First-principles data

Task: estimate the DFT (r2SCAN) result for Nb3Ga2 on H-terminated diamond(110).
Answer: interface energy 1.53 J/m²

Task: estimate the DFT (r2SCAN) result for Pd5B2/6H-SiC (0001).
Answer: interface energy 1.25 J/m²